First-principles data

the gas-phase dissociation SnF → Sn + F by CCSD(T)//ωB97X-D3(BJ) (remark: not checked against measurements; an atom's spin-orbit lowering may be too small) -> bond dissociation energy at 0 K 4.90 eV
the gas-phase dissociation SbCl4 → SbCl3 + Cl by CCSD(T)//ωB97X-D3(BJ) (remark: not checked against measurements) -> bond dissociation energy at 0 K 0.83 eV
gas-phase dissociation Si(O)HMe → SiHMe + O by ωB97M-V//ωB97X-D3(BJ) (remark: not checked against measurements) -> bond dissociation energy at 0 K 6.40 eV
the gas-phase dissociation PtCl2(CO) → PtCl2 + CO by B2GP-PLYP-D3(BJ)//ωB97X-D3(BJ) (remark: not checked against measurements) -> bond dissociation energy at 0 K 1.82 eV